| Compound | Symmetry | Theory | Formation enthalpy [eV/atom] |
|---|---|---|---|
| KV4O10 | Cmcm | rVV10 | -2.51 |
| Li2In2GeS6 | Cc | r2SCANh | -0.95 |